First-principles data

* KVCl<sub>6</sub> (space group R-3): DFT-r2SCAN average volume per atom 25.5 Å³/atom
* SiAsN (space group P2<sub>1</sub>3): PET-OMAD-S (machine-learned potential) Voigt–Reuss–Hill shear modulus 87.14 GPa, polycrystalline Young's modulus (Hill) 220.7 GPa, max. Γ phonon freq. (computed cell) 628.1 cm-1, mixing enthalpy with respect to Pa-3 SiN<sub>2</sub> and Pa-3 SiAs<sub>2</sub> 441.3 meV/atom, Poisson's ratio from the Hill-averaged bulk and shear moduli 0.267, longitudinal sound speed in the polycrystalline material 7.149 km/s
* InAl<sub>4</sub>PAs<sub>4</sub> (space group R3m): OFR2 formation energy -0.50 eV per atom
* TiV<sub>2</sub>Si<sub>2</sub>C<sub>5</sub> (space group P3m1): DFT-HSE06 average volume per atom 11.1 Å³/atom
* Pd3AgCu2 (space group P-3m1): MACE-MPA-0 (machine-learned potential) elastic stiffness coefficient c<sub>44</sub> 41.71 GPa, Poisson's ratio from the Hill-averaged bulk and shear moduli 0.337, longitudinal sound speed in the polycrystalline material 4.421 km/s, isotropic aggregate V<sub>S</sub> 2.194 km/s, Debye temperature Θ<sub>D</sub> from the average sound velocity 298.6 K
* LaTi2In3 (space group P4/mmm): DFT-HSE06 DOS near E<sub>F</sub> (about ±0.2 eV) 0.533 states/eV per atom, spin polarization P close to the Fermi level -3.26 %, highest spin moment of any atom 1.464 Bohr magnetons
* TiV<sub>2</sub>Mn (space group Immm): DFT-r2SCAN a-axis length 2.944 angstrom, b 4.156 angstrom, c-axis lattice parameter 8.615 angstrom, ρ 6.449 g/cm3, mean nearest-neighbor separation 2.499 angstrom, mean nearest-neighbour (NN) distance of titanium for a coordination number of 14 2.754 angstrom
* ScGe<sub>2</sub>NbO<sub>8</sub> (space group I-4): DFT-PBEsol Voigt–Reuss–Hill shear modulus 76.54 GPa, polycrystalline Young's modulus (Hill) 205.3 GPa, elastic stiffness coefficient c<sub>11</sub> 420.7 GPa, elastic stiffness coefficient c<sub>12</sub> 171.8 GPa, elastic stiffness coefficient c<sub>13</sub> 125.2 GPa